With r²SCAN on HSE06 geometries, we obtain for a pair made of a vanadium dopant on a Si site and an interstitial H atom in 4H-SiC (4H polytype, charge 0, spin 1, on the quasi-cubic site of Si, about Cs symmetry, nucleus: C with 3 Si at 1.84 to 1.85 Å and 1 V at 2.00 Å, 2.0 Å from the atom with the most spin) (remark: in a test radical the isotropic part was over 25% off the all-electron value) a ¹³C Fermi contact term a of -9.05 MHz and an axial component b of the carbon-13 hyperfine tensor (A∥ = a + 2b) of 1.53 MHz.
With DD-PBE0 on HSE06 geometries, we obtain for Mg on C's site next to N on C's site in C (space group Fd-3m) (charge 0, spin 1/2, about Cs symmetry, nucleus: C with 3 C at 1.48 to 1.49 Å and 1 Mg at 1.87 Å, with the most spin) a ¹³C Fermi contact term a of 60.7 MHz, an axial component b of the carbon-13 hyperfine tensor (A∥ = a + 2b) of 55.8 MHz and a ∫(ρ↑ − ρ↓) dV over the atom's Voronoi cell of 0.447 electrons.